Computed values

| Formula | Symmetry | Case | Theory | Result |
|---|---|---|---|---|
| NbSe2 | - | 2D form | DFT (PBE) | cell length a 3.474 Å; average distance from each atom to its closest neighbor 2.615 Å; height difference Δz between the highest and lowest atoms 3.356 Å; d_min(Nb–first shell) 2.615 Å; longest Nb bond length in the first coordination shell 2.615 Å |
| ordered Zr0.5Hf0.5O2 | P21212 | - | DFT (PBE) | ΔH_f -3.49 eV per atom |